At the ωB97M-V//r2SCAN+rVV10 level, the reaction O-H* + RuCpEt(CO)2 → O-RuEt(CO)2* + CpH (RuCpEt(CO)2 = dicarbonyl(cyclopentadienyl)(ethyl)ruthenium) on amorphous Al₂O₃ with 7.2 OH per 100 Å² of surface (slab cell with a surface area of 1.11 nm²) (remark: not checked against measurements; one patch of a glass that a learned potential made; the slab has a lower form) shows a reaction energy (from the separated reactants to the adsorbed products) of -0.34 eV, a reaction energy (from the separated reactants to the separated products) of -0.08 eV and a desorption energy of the gaseous product of 0.25 eV. According to r2SCAN on r2SCAN+rVV10 geometries, a surface O atom (bonded to 2 H and Hf; donating an H bond to O; 1.1 Å below the adsorbate-free surface's top heavy atom) beside intact adsorbed TaCl5 on amorphous HfO2 with 6.7 OH per nm² (coverage 0.84 per nm²) (remark: one small patch, and a learned potential made the glass; a bond of the surface opens) has a Bader charge of O (ground state) of -1.31 e and a Bader charge of O (with the core hole, counting its charge) of -0.86 e. At the HSE06 on r2SCAN geometries level, an O atom (bonded to 2 In and 1 Ga; 2.26 Å from the defect) at interstitial H (charge +1; as a hydroxyl; nearest metals Ga at 2.5 Å, In at 2.7 Å, In at 2.8 Å, Ga at 3.1 Å and In at 3.1 Å) in amorphous InGaZnO₄ (remark: such values missed their lab check; a learned potential made the glass) shows a quadrupole coupling C_Q of ¹⁷O of 4.97 MHz. According to r²SCAN, O segregant at the Σ3 (112)[1-10] STGB in bcc Mo (lowest-energy site, one solute atom per 0.73 nm²) has a shortest O-Mo distance from the solute of 2.03 Å, a Bader charge of the O solute of -1.29 e and a Voronoi volume of the O solute of 9.7 Å³. At the r²SCAN level, zinc blende Zn0.67Mg0.33O with uncompensated vacancies on 6.25% of the O sites (fully relaxed, single Zn₃₂Mg₁₆O₄₅ SQS) (remark: not checked against measurements) shows an energy relative to the wurtzite phase of 28.5 meV per formula unit. According to scalar-relativistic LDA, an isolated pair of neutral He and Rb atoms (lowest electronic state found, relative to the separate atoms) (remark: not checked against measurements) has an interaction energy (0.3 Å apart) of 655.7 eV, an interaction energy (0.35 Å apart) of 473.0 eV, an interaction energy (0.4 Å apart) of 352.0 eV, an interaction energy (0.45 Å apart) of 265.7 eV, an interaction energy (0.5 Å apart) of 202.3 eV and an interaction energy (0.6 Å apart) of 120.7 eV. According to r2SCAN+rVV10//rev-vdW-DF2, the surface reaction CH₃OH_ads → CH₂OH_ads + H_ads on TiN(100), N/Ti termination (remark: not checked against measurements) has a reaction energy (each species adsorbed separately) of 0.78 eV. According to rev-vdW-DF2, the reaction Ni(iPr-amd)2(g) + 6 SiH2Cl2(g) → NiSi2(s) + 2 CH3CH(CH3)NC(CH3)NC(CH3)CH3(g) + 4 SiHCl3(g) + 5 H2(g) (iPr-amd: N,N'-diisopropylacetamidinate) (remark: this method missed its lab check, putting depositions too far uphill) has an electronic reaction energy of -0.78 eV, a reaction free energy with each gas at 1 bar (200 °C) of -3.63 eV, a reaction free energy with each gas at 1 bar (300 °C) of -4.12 eV and a reaction free energy with each gas at 1 bar (400 °C) of -4.62 eV. At the r²SCAN level, an O atom (bonded to 1 In, 1 Ga and 2 Zn; 2.99 Å from the defect) at an O vacancy (charge 0; the missing O was bonded to 2 In and 2 Zn; nearest metals Zn at 1.7 Å, In at 2.0 Å, Zn at 2.3 Å, In at 2.5 Å and In at 3.2 Å) in amorphous In-Ga-Zn oxide (In:Ga:Zn = 3:1:2) (remark: such values missed their lab check; a learned potential made the glass; it may ionize in a larger cell) shows a quadrupole coupling C_Q of ¹⁷O of -3.08 MHz and a field-gradient asymmetry η of 0.76. According to LAK on r2SCAN geometries, an O atom (neighbours Zn at 1.89 Å (which has 3 O), Ga at 1.89 Å (3 O), Zn at 2.08 Å (4 O), Zn at 2.10 Å (4 O); 2.57 Å from the defect) at an O vacancy (charge +1; the missing O was bonded to 1 Ga and 2 Zn; nearest metals Ga at 1.8 Å, Zn at 1.9 Å, Zn at 2.6 Å, Zn at 2.8 Å and Zn at 2.9 Å) in amorphous Ga-Zn oxide (Ga:Zn = 1:5) (remark: not checked against measurements; a learned potential made the glass; this form is never the stable one in HSE06) has an isotropic ¹⁷O hyperfine coupling of -60.8 MHz, a principal ¹⁷O hyperfine value (smallest in size) of -51.4 MHz, a principal ¹⁷O hyperfine value (middle in size) of -51.6 MHz and a principal ¹⁷O hyperfine value (largest in size) of -79.5 MHz. According to optB88-vdW//rev-vdW-DF2, the elementary step Ta(CO)* → Ta* + CO* on the Si-terminated TaSi₂(10-12) slab (remark: this method puts whole depositions too far uphill; the surface itself rearranges) has a reaction energy (each species adsorbed separately) of 0.97 eV. According to r²SCAN, Ru on Al's site in Ru2Al3 in I4/mmm (the 4e Al site) (remark: it's magnetic in only some functionals) has a relaxation volume (245-site supercell) of 1.4 Å³, a distance from the defect atom to the nearest Ru atom of 2.58 Å, a displacement of the Ru defect atom from the center of its site of 0.10 Å, a Bader charge of the Ru defect atom of -1.10 e and a local magnetic moment of the Ru defect atom along the cell's of 1.05 μB. At the r2SCAN+rVV10 level, the reaction Si-H + HCl → Si-Cl + H2 of one molecule with one Si-H bond in hydrogenated amorphous SiCN with 39 atomic percent hydrogen (simulated as Si₃₆N₂₂C₂₈H₅₄) (at one 1.49 Å bond picked as typical, with the attacked Si bonded to 2 H and 2 C, and the leaving H to 1 Si, before the molecule comes) (remark: the glass is a bond-switching model) shows a Bader charge of the attacked Si of 2.70 e and a Bader charge of the leaving H of -0.67 e. At the rev-vdW-DF2 level, the band of the Ge-H stretch of GeH bonded to two Ge (one mode per cell) at the reacting site after the step GeH3* → GeH* + H2(g) (at two bonded surface atoms (Ge-GeH3 and Ge-H)) on (110)-oriented germanium with hydrogen surface termination outside the reaction site (A_cell = 1.4 nm²) (remark: not checked against measurements; the product may have lower forms) shows an infrared intensity (per cell, field normal to the surface) of 4.2 km/mol. At the binary-encounter-Bethe (BEB) theory on Hartree-Fock orbitals with an ωB97M-V threshold level, gaseous CH3CF2CH3 (name: 2,2-difluoropropane) shows a peak total electron-impact ionization cross section of 8.72 Å². According to ωB97X-D3(BJ), gaseous IrClBr2 (name: dibromochloroiridium) has a Hirshfeld charge on the Ir atom of 0.21 e, a Hirshfeld charge on the Cl atom of -0.10 e, a least positive Hirshfeld charge on one Br atom of -0.06 e, a most positive Hirshfeld charge on one Br atom of -0.05 e, a Hirshfeld spin population on the Ir atom of 1.35 and a Hirshfeld spin population on the Cl atom of 0.25. At the r²SCAN level, wurtzite Al₀.₈₃Sc₀.₁₇N doped with 12.5% Lu on the cation sites (fully relaxed, single Al₃₄Sc₈Lu₆N₄₈ SQS) shows a longitudinal sound speed along c at open circuit of 7.88 km/s. According to r2SCAN on rescaled RPBE geometries, Bᵢ in Co in Fm-3m (FM, most stable site, B with 6 Co neighbors, B chemical potential from B₂H₆/H₂) (remark: the same calculation in RPBE missed its lab check on heats of solution; this functional tends to overestimate metals' moments) has a solution energy (without zero-point energy) of 1.45 eV and a solution energy (with zero-point energy from RPBE) of 1.12 eV. According to r²SCAN, a vacancy on an N site in a TiN(001)/a-Ta₂O₅/TiN(001) stack enriched by 5.2 O atoms per square nanometre (within the electrode, d = 4.3 Å from interface 1, site with 6 Ti bonds, 8.6×10¹³ cm^-2) (remark: one site in one model) has a shortest distance across the vacancy, Ti-Ti of 3.02 Å. At the rev-vdW-DF2 level, the reaction AlH2I* → AlH2* + I* on Al/Ni-terminated NiAl(110) shows a Al-I distance in the transition state (breaking bond) of 2.96 Å, a magnitude of the transition state's imaginary frequency (rigid slab) of 24 cm-1, a net Bader charge on the adsorbate in the transition state of 0.12 e and a zero-point correction to the forward barrier of -0.03 eV. According to ωB97M-V//ωB97X-D3(BJ), the loss of I⁻ from SiHI₂ on gas-phase electron attachment to leave neutral SiHI (remark: not checked against measurements) has a thermochemical threshold energy at 0 K of -1.20 eV. According to r2SCAN+rVV10, a gain peak (mostly the Si-O stretch of O bonded to Hf and Si) in the infrared difference spectrum (after less before, reacting groups only, field normal to the surface, 20 cm-1 line width) of the step O-H* + Hf(NEtMe)4 → O-Hf(NEtMe)3* + HNEtMe on SiO₂ (amorphous, surface OH: 4.1 nm⁻²) (A_cell = 1.5 nm²) (remark: not checked against measurements; one small patch, and a learned potential made the glass; the product may have lower forms) has an infrared intensity gained (per cell, as that of one line of the same height) of 270 km/mol. According to r2SCAN+rVV10, O-deficient orthorhombic Pca2_1 HfO₂ with uncompensated vacancies on 1.56% of the O sites ((111) film, ε_biaxial = +2%, Hf₃₂O₆₃ per cell) has a mean Bader charge of Hf of 2.70 e and a mean Bader charge of O of -1.37 e. According to r2SCAN+rVV10, N adsorbed on clean Al(111), coverage 4.8 nm⁻² (A = 0.83 nm² per surface cell) (remark: a rebuilt layer, which a real surface needn't reach) has a mean length of the intact back bonds to Al before the modification (surface Al bonded to 1 N of the added atoms) of 2.833 Å and a mean length of the intact back bonds to Al after the modification (surface Al bonded to 1 N of the added atoms) of 2.868 Å. At the ωB97M(2)//PBE0-D3(BJ) level, the gas-phase reaction SbH2(vinyl) → SbH3 + C2H2 (remark: not checked against measurements) shows a reaction enthalpy at 298 K of 145.9 kJ/mol. At the DFT-LDA level, antipolar orthorhombic (Pbca) Hf0.5Zr0.5O2 with Ca on 6.25% of the cation sites and W on 6.25% of the cation sites (stress-free, one quasi-random Hf14Zr14Ca2W2O64 cell) (remark: not checked against measurements) shows a shortest edge of the pseudocubic cell of 4.974 Å, a middle edge of the pseudocubic cell of 5.026 Å and a longest edge of the pseudocubic cell of 5.189 Å. At the PBE0-D3(BJ)//ωB97X-D3(BJ) level, gas-phase silyl group transfer between SnCl₄ and Si₂H₆ producing Sn(SiH₃)Cl₃ and SiH₃Cl (remark: not checked against measurements) shows an activation enthalpy at 298 K (from separated reactants, singlet path) of 150.3 kJ/mol. According to r²SCAN, the Co atom at the [1-210]-axis symmetric tilt grain boundary on the (10-13) plane of hcp Ru (Ru substitutional site, 1.3 Å off the boundary plane, 1 solute/0.67 nm²) (remark: this method missed its lab check) has a segregation energy from a substitutional site in bulk Ru (negative if bound) of -0.36 eV. At the ωB97M-V//ωB97X-D3(BJ) level, I atom loss from gas-phase MoO₂ClI⁻ to give MoO₂Cl⁻ (remark: not checked against measurements; unsure, as CCSD(T) disagrees; a ground state's spin is unsure) shows a dissociation energy at 0 K of 3.02 eV. According to rev-vdW-DF2 on r2SCAN+rVV10 geometries, isolated Pb atom on suspended pristine single-layer h-BN (remark: not checked against measurements; assumes that the spin changes freely) has a barrier to pass through the sheet from where it lands of 10.08 eV. According to GGA-PBEsol, AlN in the flat-layer P6_3/mmc-type hexagonal structure (planarity imposed), 27.1% of cation sites occupied by Sc (fully relaxed, single Al₃₅Sc₁₃N₄₈ SQS) has a lattice constant a of 3.410 Å and a lattice constant c of 4.245 Å. According to r2SCAN+rVV10//rev-vdW-DF2, Cu(111) with adsorbed CH₂NH₂ (remark: the same calculation in rev-vdW-DF2 missed its lab check) has a formation energy (against CH4(g), NH3(g) and H2(g)) of 1.30 eV.